First-principles data

* non-crystalline In–Ga–Zn oxide with [In]:[Ga]:[Zn] = 1:1:4, In atom (bonded to 5 O; 3.44 Å from the defect) at an O vacancy (charge 0; the missing O was bonded to 4 Zn; nearest metals Zn at 1.7 Å, Zn at 1.9 Å, Zn at 1.9 Å, Zn at 3.0 Å and In at 3.4 Å): r2SCAN (remark: such values missed their lab check, which had only other elements; a learned potential made the glass) C_Q(¹¹⁵In) 208 MHz, ηQ 0.74
* amorphous ternary oxide containing indium and gallium in a mole ratio of 3 to 1, In atom (bonded to 6 O at 2.12 to 2.28 Å), melt-quench model no. 3, without defects: r²SCAN with semicore states (remark: such values missed their lab check, which had only other elements; a learned potential made the glass) C_Q(¹¹⁵In) 229 MHz
* amorphous InGaZnO₄ generated with a cooling rate of 270 K/ps, In atom (bonded to 6 O at 2.12 to 2.33 Å), melt-quench model no. 5, without defects: LAK on r²SCAN geometries (remark: such values missed their lab check, which had only other elements; a learned potential made the glass) C_Q(¹¹⁵In) -196 MHz
* non-crystalline In–Ga–Zn oxide with [In]:[Ga]:[Zn] = 10:1:1, In atom (bonded to 6 O at 2.04 to 2.52 Å), melt-quench model no. 3, without defects: HSE06 on r²SCAN geometries (remark: such values missed their lab check, which had only other elements; a learned potential made the glass) C_Q(¹¹⁵In) -357 MHz
* amorphous In-Ga-Zn oxide (In:Ga:Zn = 2:1:2), In atom (with a share of the trapped electrons; neighbours O at 2.16, 2.20, 2.25, 2.27 and 2.28 Å; nearest metal Ga at 2.98 Å; 1.94 Å from the defect) at an O vacancy (charge 0; the missing O was bonded to 2 In and 2 Zn; nearest metals Zn at 1.6 Å, Zn at 1.7 Å, In at 1.9 Å, In at 2.6 Å and Ga at 3.4 Å): LAK on r²SCAN geometries (remark: such values missed their lab check, which had only other elements; a learned potential made the glass) C_Q(¹¹⁵In) -142 MHz, ηQ 0.35
* am-In₂O₃, In atom (bonded to 6 O at 2.11 to 2.31 Å) (the 2nd highest in coupling of 3 such), melt-quench model no. 3, without defects: HSE06 on r²SCAN geometries (remark: such values missed their lab check, which had only other elements; a learned potential made the glass; the sign means little, as η is near 1) C_Q(¹¹⁵In) -205 MHz
* amorphous ternary oxide containing indium and zinc in a mole ratio of 2 to 1, In atom (bonded to 4 O; to 5 O without the defect; 2.44 Å from the defect) at an O vacancy (charge +2; the missing O was bonded to 3 In and 1 Zn; nearest metals Zn at 1.9 Å, In at 2.1 Å, In at 2.4 Å, In at 2.9 Å and In at 3.3 Å): LAK on r²SCAN geometries (remark: such values missed their lab check, which had only other elements; a learned potential made the glass; includes a lasting rearrangement of the glass) C_Q(¹¹⁵In) -245 MHz
* amorphous ternary oxide containing indium and zinc in a mole ratio of 1 to 1, In atom (bonded to 5 O at 2.02 to 2.30 Å) (the lower in coupling of 2 such), melt-quench model no. 1, without defects: HSE06 on r²SCAN geometries (remark: such values missed their lab check, which had only other elements; a learned potential made the glass; the sign means little, as η is near 1) C_Q(¹¹⁵In) -314 MHz
* non-crystalline In–Ga–Zn oxide with [In]:[Ga]:[Zn] = 5:1:3, In atom (bonded to 5 O; 3.45 Å from the defect) at interstitial H (charge -1; as H on metal; nearest metals In at 1.8 Å, Ga at 2.0 Å, Ga at 2.6 Å, Zn at 2.8 Å and In at 3.4 Å): r2SCAN (remark: such values missed their lab check, which had only other elements; a learned potential made the glass; usually not the lowest form at this charge; the sign means little, as η is near 1) C_Q(¹¹⁵In) -149 MHz, ηQ 0.97
* non-crystalline In–Ga–Zn oxide with [In]:[Ga]:[Zn] = 2:1:1, In atom (bonded to 5 O; 2.61 Å from the defect) at interstitial H (charge -1; as a hydroxyl; nearest metals Zn at 2.5 Å, Zn at 2.6 Å, In at 2.6 Å, In at 2.8 Å and Ga at 2.8 Å): LAK on r²SCAN geometries (remark: such values missed their lab check, which had only other elements; a learned potential made the glass; metals trap two of the electrons, and in HSE06 such forms are almost never as stable as charge +1; includes a lasting rearrangement of the glass) C_Q(¹¹⁵In) -146 MHz
* amorphous ternary oxide containing indium and zinc in a mole ratio of 1 to 2, In atom (bonded to 6 O at 2.11 to 2.36 Å), melt-quench model no. 1, without defects: HSE06 on r²SCAN geometries (remark: such values missed their lab check, which had only other elements; a learned potential made the glass) C_Q(¹¹⁵In) 283 MHz
* non-crystalline In–Ga–Zn oxide with [In]:[Ga]:[Zn] = 1:3:6, In atom (bonded to 5 O; 2.89 Å from the defect) at an O vacancy holding two H (charge 0; as two H on metals; the missing O was bonded to 1 Ga and 3 Zn; nearest metals Zn at 2.0 Å, Zn at 2.1 Å, Ga at 2.6 Å, Zn at 2.8 Å and Zn at 3.3 Å): LAK on r²SCAN geometries (remark: such values missed their lab check, which had only other elements; a learned potential made the glass) C_Q(¹¹⁵In) -234 MHz
* amorphous ternary oxide containing indium and gallium in a mole ratio of 2 to 1, In atom (bonded to 6 O at 2.11 to 2.34 Å), melt-quench model no. 1, without defects: r2SCAN (remark: such values missed their lab check, which had only other elements; a learned potential made the glass) C_Q(¹¹⁵In) -93 MHz, ηQ 0.82
* non-crystalline In–Ga–Zn oxide with [In]:[Ga]:[Zn] = 2:1:3, In atom (bonded to 6 O at 2.11 to 2.52 Å), melt-quench model no. 1, without defects: LAK on r²SCAN geometries (remark: such values missed their lab check, which had only other elements; a learned potential made the glass; the sign means little, as η is near 1) C_Q(¹¹⁵In) -184 MHz
* non-crystalline In–Ga–Zn oxide with [In]:[Ga]:[Zn] = 3:1:1, In atom (bonded to 6 O; 3.73 Å from the defect) at an O vacancy (charge 0; the missing O was bonded to 2 In and 2 Zn; nearest metals In at 1.8 Å, Zn at 2.0 Å, Zn at 2.1 Å, In at 2.4 Å and Zn at 3.2 Å): HSE06 on r²SCAN geometries (remark: such values missed their lab check, which had only other elements; a learned potential made the glass) C_Q(¹¹⁵In) -281 MHz
* non-crystalline In–Ga–Zn oxide with [In]:[Ga]:[Zn] = 5:1:6, In atom (bonded to 6 O; 3.09 Å from the defect) at interstitial H (charge +1; as a hydroxyl; nearest metals Zn at 2.2 Å, Zn at 2.5 Å, In at 2.6 Å, In at 2.7 Å and Ga at 2.9 Å): HSE06 on r²SCAN geometries (remark: such values missed their lab check, which had only other elements; a learned potential made the glass) C_Q(¹¹⁵In) -201 MHz
* non-crystalline In–Ga–Zn oxide with [In]:[Ga]:[Zn] = 3:1:2, In atom (bonded to 5 O; 3.77 Å from the defect) at an O vacancy holding one H (charge +1; as H on metal; the missing O was bonded to 3 In and 1 Zn; nearest metals Zn at 2.0 Å, In at 2.2 Å, In at 2.5 Å, In at 2.5 Å and In at 3.6 Å): HSE06 on r²SCAN geometries (remark: such values missed their lab check, which had only other elements; a learned potential made the glass) C_Q(¹¹⁵In) 337 MHz
* non-crystalline In–Ga–Zn oxide with [In]:[Ga]:[Zn] = 2:2:1, In atom (bonded to 6 O; 3.49 Å from the defect) at interstitial H (charge +1; as a hydroxyl; nearest metals Zn at 2.4 Å, In at 2.6 Å, In at 2.7 Å, Zn at 2.8 Å and Ga at 2.9 Å): r2SCAN (remark: such values missed their lab check, which had only other elements; a learned potential made the glass) C_Q(¹¹⁵In) -165 MHz, ηQ 0.78
* amorphous ternary oxide containing indium and gallium in a mole ratio of 1 to 1, In atom (neighbours O at 2.08, 2.13, 2.14, 2.17, 2.23 and 2.27 Å; nearest metal Ga at 2.98 Å; 3.66 Å from the defect) at an O vacancy (charge +2; the missing O was bonded to 2 In and 1 Ga; nearest metals In at 2.1 Å, In at 2.4 Å, Ga at 2.6 Å, Ga at 3.6 Å and In at 3.7 Å): r2SCAN (remark: such values missed their lab check, which had only other elements; a learned potential made the glass; includes a lasting rearrangement of the glass) C_Q(¹¹⁵In) -141 MHz, ηQ 0.42
* non-crystalline In–Ga–Zn oxide with [In]:[Ga]:[Zn] = 4:1:1, In atom (bonded to 6 O; 3.82 Å from the defect) at an O vacancy holding one H (charge +1; as H on metal; the missing O was bonded to 4 In; nearest metals In at 2.0 Å, In at 2.1 Å, In at 2.2 Å, In at 2.8 Å and In at 3.7 Å): LAK on r²SCAN geometries (remark: such values missed their lab check, which had only other elements; a learned potential made the glass) C_Q(¹¹⁵In) 124 MHz
* non-crystalline In–Ga–Zn oxide with [In]:[Ga]:[Zn] = 1:2:1, In atom (bonded to 6 O; 2.25 Å from the defect) at an O vacancy holding one H (charge -1; as H on metal; the missing O was bonded to 1 In, 2 Ga and 1 Zn; nearest metals Ga at 1.8 Å, In at 2.0 Å, In at 2.2 Å, Zn at 2.5 Å and In at 3.2 Å): HSE06 on r²SCAN geometries (remark: such values missed their lab check, which had only other elements; a learned potential made the glass; the structure isn't a minimum in HSE06; metals trap two of the electrons, and in HSE06 such forms are almost never as stable as charge +1) C_Q(¹¹⁵In) -140 MHz
* non-crystalline In–Ga–Zn oxide with [In]:[Ga]:[Zn] = 1:3:2, In atom (bonded to 5 O at 2.07 to 2.19 Å), melt-quench model no. 1, without defects: r2SCAN (remark: such values missed their lab check, which had only other elements; a learned potential made the glass; the sign means little, as η is near 1) C_Q(¹¹⁵In) 218 MHz, ηQ 0.99
* amorphous ternary oxide containing indium and gallium in a mole ratio of 1 to 2, In atom (bonded to 6 O; 2.65 Å from the defect) at interstitial H (charge -1; as a hydroxyl; nearest metals In at 2.4 Å, In at 2.7 Å, In at 2.7 Å, In at 2.8 Å and In at 3.0 Å): r2SCAN (remark: such values missed their lab check, which had only other elements; a learned potential made the glass; it may ionize in a larger cell; metals trap two of the electrons, and in HSE06 such forms are almost never as stable as charge +1; includes a lasting rearrangement of the glass) C_Q(¹¹⁵In) -188 MHz, ηQ 0.28
* non-crystalline In–Ga–Zn oxide with [In]:[Ga]:[Zn] = 4:2:3, In atom (bonded to 5 O; 3.44 Å from the defect) at an O vacancy (charge 0; the missing O was bonded to 1 In, 1 Ga and 1 Zn; nearest metals In at 1.4 Å, Zn at 1.9 Å, Zn at 2.7 Å, Ga at 3.1 Å and In at 3.4 Å): r2SCAN (remark: such values missed their lab check, which had only other elements; a learned potential made the glass) C_Q(¹¹⁵In) 214 MHz, ηQ 0.73